Simulation summary

With r2SCAN with semicore states, we obtain for an O atom (bonded to 1 In and 2 Ga at 1.86 to 2.22 Å) in a-InGaZnO₄ cooled at a rate of 270 × 10¹² K/s (defect-free, quenched sample 4) (remark: such values missed their lab check; a learned potential made the glass) a quadrupole coupling C_Q of ¹⁷O of 5.25 MHz.